Calculated properties

Calculations on LiMgVO4 (Cmcm) with DFT-r2SCAN yield a heat capacity per unit mass at constant volume and 298 K of 0.858 kJ/(kg K).

With r2SCAN+U, we obtain for Fe(SeO4)F (P-1) a heat capacity per unit mass at constant volume and 298 K of 0.593 kJ/(kg K).

With r2SCAN+rVV10, we obtain for Sr4SeS3 (P4/mmm) a heat capacity per unit mass at constant volume and 298 K of 0.361 kJ/(kg K).

Calculations on AgMnV2O7 (C2) with r2SCAN+U yield a heat capacity per unit mass at constant volume and 298 K of 0.548 kJ/(kg K).